Task: estimate the PET-MAD-S 1.6 (machine-learned potential) result for orthorhombic Al6InPAs6 (Imm2).
Answer: bulk elastic modulus 68 GPa

Q: What does DFT (LDA) give for hexagonal ScInO3 (P6_3/mmc)?
A: The lowest optical-branch frequency at the BZ center (negative for an imaginary mode) is 70.05 cm-1.